DFT results

DFT-LDA run on AuIn2 (Fm-3m), (110) surface, 11.6 Å film (remark: doubtful: it includes the strain energy of another functional's geometry) finished: E_surf = 0.94 J/m^2
PET-OMAD-S (machine-learned potential) run on TaB (Fm-3m), (001) surface, 11.5 Å film finished: E_surf = 2.28 J/m^2
DFT (PBEsol) run on Pt2AgCu4Al3 (Cm), (010) surface, 6.3 Å film (remark: doubtful: it includes the strain energy of another functional's geometry) finished: E_surf = 1.64 J/m^2
PET-MAD-S 1.6 (machine-learned potential) run on Cd2Se4TeZn3 (100) (Imm2, #44), 6.3 Å thick layer finished: E_surf = 0.39 J/m^2
PET-OMat-S (machine-learned potential) run on AsGa2InSb2 (11-20) (P3m1, #156), 6.5 Å thick layer finished: E_surf = 0.38 J/m^2
DFT (PBE) run on CuIr (11-20) (P-6m2, #187), 8.0 Å thick layer (remark: doubtful: it includes the strain energy of another functional's geometry) finished: E_surf = 2.14 J/m^2
MACE-MPA-0 (machine-learned potential) run on α-quartz GeO2 (P3221), (0001) surface, 9.5 Å film finished: E_surf = 0.49 J/m^2
PET-OMat-S (machine-learned potential) run on CoAuSi4 (R-3m), (11-20) surface, 3.9 Å film finished: E_surf = 1.01 J/m^2
MACE-MPA-0 (machine-learned potential) run on GePd2Si (001) (P21/m, #11), 12.6 Å thick layer finished: E_surf = 1.05 J/m^2
DFT (PBEsol) run on BiIn (100) (P4/nmm, #129), 14.7 Å thick layer finished: E_surf = 0.52 J/m^2
DFT-LDA run on β-Ga2O3 (100), 12.1 Å thick layer (remark: doubtful: it includes the strain energy of another functional's geometry) finished: E_surf = 0.82 J/m^2
r2SCAN meta-GGA run on AsGa3P2 (11-20) (P3m1, #156), 3.9 Å thick layer (remark: doubtful: it includes the strain energy of another functional's geometry) finished: E_surf = 0.65 J/m^2
PBEsol+D3 run on wurtzite GaSb (11-20), 4.3 Å thick layer (remark: doubtful: it includes the strain energy of another functional's geometry) finished: E_surf = 0.61 J/m^2
rigid-ion Morse (force field) run on Al4GeO8 (001) (C2/m, #12), 22.8 Å thick layer finished: E_surf = 2.42 J/m^2
PET-MAD-S 1.6+D3(BJ) (machine-learned potential) run on Al2As3In2P (010) (Cm, #8), 10.3 Å thick layer finished: E_surf = 0.85 J/m^2
AM05 run on HfTiSi4 (F222), (110) surface, 8.5 Å film (remark: doubtful: it includes the strain energy of another functional's geometry) finished: E_surf = 2.49 J/m^2
DFT (PBE) run on Ba2AlSb (Amm2), (010) surface, 5.2 Å film finished: E_surf = 0.57 J/m^2
PW91 run on GeNiPtSi (100) (P21, #4), 10.8 Å thick layer (remark: doubtful: it includes the strain energy of another functional's geometry) finished: E_surf = 1.56 J/m^2
DFT (PBE) run on CoPtSi2 (Pmc21), (010) surface, 5.9 Å film (remark: doubtful: it includes the strain energy of another functional's geometry) finished: E_surf = 2.15 J/m^2
DFT-LDA run on MoN2Ti (11-20) (P-6m2, #187), 7.1 Å thick layer (remark: doubtful: it includes the strain energy of another functional's geometry) finished: E_surf = 3.28 J/m^2
PET-OMat-S (machine-learned potential) run on monoclinic AlGaO3 (100), 6.0 Å thick layer finished: E_surf = 0.37 J/m^2
DFT (PBE) run on HfN3WZr (010) (Imm2, #44), 6.7 Å thick layer finished: E_surf = 1.41 J/m^2
PBE+D3 run on BiLaOSe2 (100) (P4/nmm, #129), 6.2 Å thick layer (remark: doubtful: it includes the strain energy of another functional's geometry) finished: E_surf = 0.82 J/m^2
DFT (PBEsol) run on AlBNSb (11-20) (R3m, #160), 6.8 Å thick layer finished: E_surf = 0.58 J/m^2
DFT-LDA run on CoFeReTi (110) (P4mm, #99), 6.2 Å thick layer finished: E_surf = 2.83 J/m^2
PET-MAD-S 1.6 (machine-learned potential) run on PtPdGe2 (Pmn21), (010) surface, 11.4 Å film finished: E_surf = 1.38 J/m^2
MACE-MPA-0+D3(BJ) (machine-learned potential) run on C4HfSi2Ti (11-20) (P3m1, #156), 6.5 Å thick layer finished: E_surf = 1.71 J/m^2
SevenNet-l3i5 (machine-learned potential) run on Ru2FeSn (Fm-3m), (110) surface, 4.3 Å film finished: E_surf = 1.32 J/m^2
DFT (PBE) run on CuFe2Ni (110) (P4/mmm, #123), 5.4 Å thick layer finished: E_surf = 2.05 J/m^2
DFT-LDA run on hexagonal close-packed Al (11-20), 7.1 Å thick layer finished: E_surf = 1.15 J/m^2; vs measured: Al (Fm-3m): mean surface energy = 0.98 J/m² (crystal-vapor)
DFT (PBE) run on CoMoSi (100) (Pnma, #62), 6.0 Å thick layer finished: E_surf = 3.03 J/m^2
DFT (PBEsol) run on PdSi2Ti (010) (Pmn21, #31), 5.7 Å thick layer finished: E_surf = 1.03 J/m^2